BaWS4 (space group I-4) was studied in DFT (r2SCAN), where its optical dielectric constant calculated with r2SCAN equals 6.23. Tl knocked out of InP at −1% strain was studied in DFT (PBEsol), where its E_f(FP) equals 4.69 eV and its relaxation volume of the defect pair equals -10.6 Å³. Within DFT (r2SCAN), GdNiGe (space group Pnma) is found to have a formation enthalpy of -0.76 eV per atom. Ba2Rh3In (space group P63/mmc) was studied in DFT (r2SCAN), where its mass density equals 8.76 g cm⁻³, its decomposition energy (negative if stable) equals 65 meV per atom, its cohesion energy equals 4.07 eV per atom and its DOS at EF equals 0.56 per eV per atom.